Simulation summary

crystal  system  theory  remark  result
formation of CH₃N(CH₂)NH₂* and H* from (CH₃)₂NNH₂* on the Ru(0001) slab with EtCp preadsorbed at a surface density of 1.9 nm⁻²  simulation cell of 1.59 nm² in the surface plane  harmonic transition-state theory on RPBE//rev-vdW-DF2  may be too fast, as any rise to the separated fragments isn't counted; the reactant is unbound in this method, so this means little  log10 of the forward rate constant in s⁻¹ at 200 °C 2.5; log10 of the forward rate constant in s⁻¹ at 300 °C 4.2; log10 of the forward rate constant in s⁻¹ at 400 °C 5.4
surface dissociation step N₂(ad) → 2 N(ad) on molybdenum(110) with a pre-existing boron coverage of 23.2 atoms per nm²  simulation cell of 1.12 nm² in the surface plane  harmonic transition-state theory on rev-vdW-DF2  this method missed its lab check on clean surfaces' barriers  log10 of the forward rate constant in s⁻¹ at 200 °C 11.6; log10 of the forward rate constant in s⁻¹ at 300 °C 11.9; log10 of the forward rate constant in s⁻¹ at 400 °C 12.1; log₁₀(k_−1/s⁻¹), reverse step, per site with θ = 1 for each reacting adsorbate, T = 300 °C -7.2; log10 γ at 300 °C, γ = reaction probability per gas-surface collision -1.6